Computed values

## TiAu4 (space group C2/m)
DFT-LDA results
density of states N(E) averaged over approximately E_F ± 0.2 eV: 0.486 states/eV per atom

## RbZrBr3 (space group P63/mmc), on the lattice of RbTiBr3
r2SCAN+SOC results
density of states N(E) averaged over approximately E_F ± 0.2 eV: 0.517 states/eV per atom

## Pt2CuAl intermetallic (space group Cmmm)
DFT-LDA results
density of states N(E) averaged over approximately E_F ± 0.2 eV: 0.286 states/eV per atom
Fermi-surface average of v_F: 7.816 10⁵ m/s
E − E(P4/mmm): 49.31 meV/atom

## Al4Au3SrBaAs (space group Pmm2)
r2SCAN+SOC results
density of states N(E) averaged over approximately E_F ± 0.2 eV: 0.451 states/eV per atom

## Mg2RuCu intermetallic (space group P4/mmm)
r2SCAN-L results
density of states N(E) averaged over approximately E_F ± 0.2 eV: 0.451 states/eV per atom
Fermi-surface average of v_F: 4.539 10⁵ m/s

## Rh8Ge (space group I4/mmm)
GGA-PBEsol results
density of states N(E) averaged over approximately E_F ± 0.2 eV: 1.464 states/eV per atom

## CuZrP2 (copper zirconium phosphide) (space group P4/nmm), at 6 GPa
WC results
density of states N(E) averaged over approximately E_F ± 0.2 eV: 0.325 states/eV per atom

## GdCoAl5 intermetallic (space group P4/mmm)
HSE results
density of states N(E) averaged over approximately E_F ± 0.2 eV: 0.223 states/eV per atom
spin polarization near the Fermi level: 0.98 %
largest local spin magnetic moment μ_spin: 7.118 μ_B